{"formula": "amorphous Al2O3 with 7.2 OH per nm²", "case": "surface O atom (bonded to 3 Al; accepting an H bond from O; 2.9 Å below the adsorbate-free surface's top heavy atom) beside intact adsorbed Si2Cl6, coverage 0.90 per nm²", "xc": "HSE06 ΔSCF on r2SCAN+rVV10 geometries", "remark": "its lab check passed, but had no case like this; one small patch, and a learned potential made the glass; the surface is metastable, as it has a lower form; a bond of the surface opens", "binding energy E_b of the oxygen 1s level with respect to the vacuum level of the surface without adsorbates (calibrated to one measured line) [eV]": 535.95, "oxygen 1s core-electron binding energy shift (ΔCEBE) from the same level in the substrate [eV]": -0.04}
{"formula": "α-cristobalite SiO₂(101) with 4.9 Q³ silanols/nm²", "case": "O atom (in Cl3H2HfO3Si; bonded to H and Si; accepting an H bond from O, donating an H bond to O; one of 2 alike) of the adsorbed product of the step Si-O-H* + HfCl4 → Si-O-HfCl3* + HCl (earlier: SiCl4 binds at O-H and loses Cl as HCl, then H2O replaces the grafted group's Cl with OH, releasing HCl (three times)), coverage 0.61 per nm²", "xc": "HSE06 ΔSCF on r2SCAN+rVV10 geometries", "remark": "its lab check passed, but had no case like this; the product may have lower forms", "binding energy E_b of the oxygen 1s level with respect to the vacuum level of the surface without adsorbates (calibrated to one measured line) [eV]": 537.94, "oxygen 1s core-electron binding energy shift (ΔCEBE) from the same level in the substrate [eV]": -0.01}
{"formula": "amorphous InGaZnO4 with 6.9 OH per nm²", "case": "surface O atom (bonded to Zn and 2 Ga, and to In of the adsorbate; 0.5 Å below the adsorbate-free surface's top heavy atom) beside the adsorbed product of the step O-In(acac)2* + H2O → O-In(OH)(acac)* + Hacac (earlier: In(acac)3 binds at O-H and loses acac as Hacac), coverage 0.86 per nm²", "xc": "PBEsol ΔSCF on r2SCAN+rVV10 geometries", "remark": "its lab check passed, but had no case like this; one small patch, and a learned potential made the glass; the surface is metastable, as it has a lower form; the product may have lower forms", "binding energy E_b of the oxygen 1s level with respect to the vacuum level of the surface without adsorbates (calibrated to one measured line) [eV]": 535.64, "oxygen 1s core-electron binding energy shift (ΔCEBE) from the same level in the substrate [eV]": 1.00}
{"formula": "bare monoclinic-phase WO₃ (001) substrate", "case": "surface O atom (bonded to W; level with the surface's top heavy atom; one of 4 alike)", "xc": "PBEsol ΔSCF on r2SCAN+rVV10 geometries", "remark": "its lab check passed, but had no case like this", "binding energy E_b of the oxygen 1s level with respect to the vacuum level on a scale anchored to one measured peak [eV]": 537.00, "oxygen 1s core-electron binding energy shift (ΔCEBE) from the same level in the substrate [eV]": 0.02}
{"formula": "TiN(111) with a mixed O/OH termination (O:OH = 2:1) filling all sites of the next N layer", "case": "surface O atom (bonded to 3 Ti, and to Mo of the adsorbate; level with the adsorbate-free surface's top heavy atom) beside the adsorbed product of the step O-H* + MoO2Cl2 → O-MoO2Cl* + HCl, coverage 1.08 per nm²", "xc": "RPBE ΔSCF on r2SCAN+rVV10 geometries", "remark": "its lab check passed, but had no case like this; an idealized termination; the product may have lower forms", "oxygen 1s electron binding energy below the Fermi level after calibration against a single experimental peak [eV]": 531.60}
{"formula": "uncovered (110) face of tungsten", "case": "O atom (bonded to H and C, and to W of the surface) of intact adsorbed BuOH, coverage 0.88 per nm²", "xc": "PBEsol ΔSCF on r2SCAN+rVV10 geometries", "remark": "its lab check passed, but had no case like this", "oxygen 1s electron binding energy below the Fermi level after calibration against a single experimental peak [eV]": 533.54}
{"formula": "uncovered (0001) face of ruthenium", "case": "O atom (bonded to C and Si, and to Ru of the surface) of intact adsorbed SiMe3(OMe), coverage 0.99 per nm²", "xc": "RPBE ΔSCF on r2SCAN+rVV10 geometries", "remark": "its lab check passed, but had no case like this", "oxygen 1s electron binding energy below the Fermi level after calibration against a single experimental peak [eV]": 532.48}
{"formula": "bare Al(111)", "case": "O atom (in Cl2MoO2; bonded to Mo, and to 3 Al of the surface; one of 2 alike) of reacted MoO2Cl2 (split into ClMo (on Al), 2 × O (on Al) and Cl (on Al)), coverage 0.91 per nm²", "xc": "RPBE ΔSCF on r2SCAN+rVV10 geometries", "remark": "its lab check passed, but had no case like this; other products may be lower", "oxygen 1s electron binding energy below the Fermi level after calibration against a single experimental peak [eV]": 531.13}
{"formula": "hydroxylated (-111) surface of monoclinic HfO₂ with 2.3 terminal and 2.3 bridging OH groups per nm²", "case": "surface O atom (bonded to 2 Hf, and to Hf of the adsorbate; 0.7 Å below the adsorbate-free surface's top heavy atom) beside the adsorbed product of the step O-H* + O-Hf(NEtMe)3* → (O)2Hf(NEtMe)2* + HNEtMe (earlier: Hf(NEtMe)4 binds at O-H and loses NEtMe as HNEtMe), coverage 0.76 per nm²", "xc": "r2SCAN ΔSCF on r2SCAN+rVV10 geometries", "remark": "its lab check passed, but had no case like this; the product may have lower forms", "binding energy E_b of the oxygen 1s level with respect to the vacuum level of the surface without adsorbates (calibrated to one measured line) [eV]": 535.10, "oxygen 1s core-electron binding energy shift (ΔCEBE) from the same level in the substrate [eV]": -0.11, "ΔBE_initial(O 1s) vs. substrate peak [eV]": -0.19, "final-state (screening) contribution to the O 1s binding energy shift from the substrate line [eV]": 0.08}
{"formula": "bare CoSi2(111), ending in a Si-Co-Si trilayer", "case": "O atom (bonded to C, and to Si of the surface; accepting an H bond from O) of intact adsorbed hexafluoroacetylacetone (enol), coverage 0.91 per nm²", "xc": "PBEsol ΔSCF on r2SCAN+rVV10 geometries", "remark": "its lab check passed, but had no case like this", "oxygen 1s electron binding energy below the Fermi level after calibration against a single experimental peak [eV]": 531.59}
{"formula": "TaN(001)/a-HfO₂/TaN(001) stack", "case": "O atom (bonded to 4 Hf at 2.14 to 2.81 Å and 1 Ta at 2.16 Å; 2.0 Å into the amorphous HfO2 from the electrode's outer plane) in a stack", "xc": "r2SCAN ΔSCF", "remark": "atoms' shifts narrowly missed their lab check; one small model of the interface; the oxide's binding energies are probably too high", "O 1s CEBE (zero at E_F, scale calibrated to one measured line) [eV]": 531.08}
{"formula": "Si(111), with one OH on each top Si atom", "case": "surface O atom (bonded to H and Si, and to Hf of the adsorbate; 0.1 Å below the adsorbate-free surface's top heavy atom; one of 2 alike) beside the adsorbed product of the step O-H* + HfCl4 → O-HfCl3* + HCl, coverage 0.87 per nm²", "xc": "HSE06 ΔSCF on r2SCAN+rVV10 geometries", "remark": "its lab check passed, but had no case like this; an idealized termination; the product may have lower forms", "binding energy E_b of the oxygen 1s level with respect to the vacuum level of the surface without adsorbates (calibrated to one measured line) [eV]": 537.22}
{"formula": "TiN(001)/m-HfO₂(010)/TiN(001) stack with 7.5 extra O atoms per nm²", "case": "O atom (bonded to 3 Hf at 2.07 to 2.23 Å and 1 La at 2.30 Å; bonded to the added La; 4.8 Å into the monoclinic HfO2(010) from the electrode's outer plane) at La on Hf's site (3.0 Å into the monoclinic HfO2(010) from the electrode's outer plane) in a stack", "xc": "PBEsol ΔSCF on r2SCAN geometries", "remark": "atoms' shifts narrowly missed their lab check; one small model of the interface; includes a wider rearrangement of the stack; the oxide's binding energies are probably too high", "O 1s CEBE (zero at E_F, scale calibrated to one measured line) [eV]": 530.33}
{"formula": "non-crystalline Ta₂O₅ carrying 4.7 OH per nm² of surface", "case": "surface O atom (bonded to H and 2 Ta; 1.8 Å below the surface's top heavy atom; one of 2 alike)", "xc": "r2SCAN ΔSCF on r2SCAN+rVV10 geometries", "remark": "its lab check passed, but had no case like this; one small patch, and a learned potential made the glass; the surface is metastable, as it has a lower form", "binding energy E_b of the oxygen 1s level with respect to the vacuum level on a scale anchored to one measured peak [eV]": 536.95, "oxygen 1s core-electron binding energy shift (ΔCEBE) from the same level in the substrate [eV]": 1.72, "ΔBE_initial(O 1s) vs. substrate peak [eV]": 0.64, "final-state (screening) contribution to the O 1s binding energy shift from the substrate line [eV]": 1.08}
{"formula": "amorphous Si3N4 with 4.3 NH2 and 4.3 NH per nm²", "case": "O atom (in C7H6O; bonded to C, and to Si of the surface) of reacted benzaldehyde (inserted into a surface Si-N bond), coverage 0.86 per nm²", "xc": "PBEsol ΔSCF on r2SCAN+rVV10 geometries", "remark": "its lab check passed, but had no case like this; one small patch, and a learned potential made the glass; the surface is metastable, as it has a lower form; other products may be lower", "binding energy E_b of the oxygen 1s level with respect to the vacuum level of the surface without adsorbates (calibrated to one measured line) [eV]": 536.56}
{"formula": "bare anatase TiO2(101)", "case": "surface O atom (bonded to 2 Ti, and to Hf of the adsorbate; level with the adsorbate-free surface's top heavy atom; one of 2 alike) beside the adsorbed product of the step HfCl4 → HfCl3* + Cl*, coverage 0.86 per nm²", "xc": "HSE06 ΔSCF on r2SCAN+rVV10 geometries", "remark": "its lab check passed, but had no case like this; the product may have lower forms", "binding energy E_b of the oxygen 1s level with respect to the vacuum level of the surface without adsorbates (calibrated to one measured line) [eV]": 535.88, "oxygen 1s core-electron binding energy shift (ΔCEBE) from the same level in the substrate [eV]": 0.24}